crystal & system & theory & minimum O(molecule)–Ru(surface) distance [Å] & net Bader charge of the adsorbed molecule [e] \\
\hline
clean (0001) facet of Ru & butylphosphonic acid adsorbed, in-plane cell area 1.01 nm² & r²SCAN+rVV10 & 2.14 & -0.06 \\